First-principles data

[ωB97X-D3(BJ)] transition state of the gas-phase ligand exchange SiH3N(CH3)2 + In(CH3)3 → SiH2(CH3)(N(CH3)2) + InH(CH3)2, singlet path: Si-H distance (breaking bond) = 1.64 Å, Si-H Mayer bond order (breaking bond) = 0.56, In-C distance (breaking bond) = 2.32 Å, In-C Mayer bond order (breaking bond) = 0.56, Si-C distance (forming bond) = 2.33 Å, Si-C Mayer bond order (forming bond) = 0.52